DFT-r2SCAN predicts that a Ga atom (bonded to 4 O; 4.00 Å from the defect) at interstitial H (charge +1; as a hydroxyl; nearest metals Ga at 2.4 Å, Ga at 2.5 Å, Ga at 3.0 Å, Ga at 3.1 Å and Ga at 3.2 Å) in am-Ga₂O₃ (remark: such values missed their lab check; a learned potential made the glass) has a quadrupole interaction constant C_Q of the ⁷¹Ga nucleus of 17.6 MHz and a η_Q of 0.41.